Task: estimate the HSE06-D3(BJ)//r2SCAN+rVV10 result for the reaction Al-O-H* + SiMe3(NMe2) → Al-O-SiMe3* + HNMe2 (next cycle's ligand exchange; following O-H* + AlMe3 → O-AlMe2* + CH4 and then O-AlMe2* + H2O → O-AlMe(OH)* + CH4 and then O-AlMe(OH)* + H2O → O-Al(OH)2* + CH4; the grafted Al is bonded to one O and one OH of the surface) on α-cristobalite SiO2(101) surface with 4.9 single silanol groups/nm² (simulation box cross-sectional area: 1.63 nm2) (remark: the saddle covers only a later part of the step; the starting surface has a lower form).
Answer: computed E_LUMO − E_HOMO of the thin slab in the TS configuration (surface states counted) 4.69 eV

Task: estimate the HSE06-D3(BJ)//r2SCAN+rVV10 result for the etch step (*Si)2(*SiH)SiH + Br(g) → (*Si)2(*SiH)Si• + HBr(g) (Br• taking H) on Si(100)-(2×1), with one H on each dimer atom (1.18 nm² cell) (remark: its k-points omit Γ, so the gap may be too wide; the saddle may be that of another motion).
Answer: computed thin-slab energy gap at the reaction saddle point, taking surface states into account 1.27 eV